| Formula | Symmetry | Case | Theory | Remark | Result |
|---|---|---|---|---|---|
| SiGeO4 | P21 | under biaxial strain of -1.5% in the (001) plane | PW91 | - | effective mass of electrons 0.63 mₑ |
| CdSSe4 | Pmn21 | - | PBE0 | - | calculated band gap Eg 1.95 eV |
| Lu5Co19B6 | P6/mmm | - | PBE | - | enthalpy of formation -0.38 eV per atom |
| CoNiAl2 | P4/mmm | - | PBEsol | doubtful: it includes the strain energy of another functional's geometry | enthalpy of formation -0.64 eV per atom |
| La2PtAuAl6 | Cm | - | PBEsol | - | distance from gold to the closest atom in its first coordination shell 2.492 angstrom; distance from Au to its farthest first-shell neighbor 2.560 angstrom |
| Sc2ZnSnO6 | P-6m2 | - | PBEsol | - | cell length a 3.482 angstrom; c-axis lattice parameter 11.40 angstrom; density 5.132 g/cm³; average distance from each atom to its closest neighbor 2.009 angstrom; distance from scandium to the closest atom in its first coordination shell 2.067 angstrom; distance from Sc to its farthest first-shell neighbor 2.067 angstrom |
| ZrCo2NiGe4 | Pm | at the lattice parameters of ZrPt2NiGe4 | PBE | - | density of states N(E) averaged over approximately EF ± 0.2 eV 0.658 states/eV per atom |
| Ta2NbN3 | P-6m2 | - | r2SCAN | doubtful: it includes the strain energy of another functional's geometry | enthalpy of formation -1.11 eV per atom |